Computed values

Compound; Symmetry; Case; Functional; Electronic DOS in a window of about ±0.4 eV centered on the Fermi energy [states/eV per atom]
LaY2Ir7Cu2; C2/m; substitutional Sc impurity at the Y site, sublattice concentration 1/6; DFT (r2SCAN); 0.679